Computed values

Bi₆O₁₂W (R3̄) by HSE06 → calculated largest energy gap near the Fermi level 3.562 eV, calculated gap between the highest occupied and lowest unoccupied levels 3.562 eV
TiS (I41md), (110) surface, 11.3 Å film by PBEsol → surface energy per unit area 1.7 J/m^2
BaSr2Fe2SnO9 (P-3m1) by r²SCAN → C44 87.59 GPa, highest spin moment of any atom 3.382 μB, Hill-averaged Poisson ratio 0.258, polycrystalline longitudinal sound velocity 6.843 km s⁻¹, speed of sound (shear waves, polycrystal) 3.906 km s⁻¹, Debye temperature from elastic constants 560.4 K
AgLa₂P₄Pd₃ (P4̄m2) by LAK → mean density of states in a window of roughly ±0.4 eV centred on E_F 0.323 states/eV per atom